First-principles data

Cd3MgO4 [Pmmm] | MACE-MPA-0 (machine-learned potential) | formation energy -1.52 eV per atom
cubic InRh₇ [Fm3̄m, cubic] | DFT-PBEsol | formation energy -0.07 eV per atom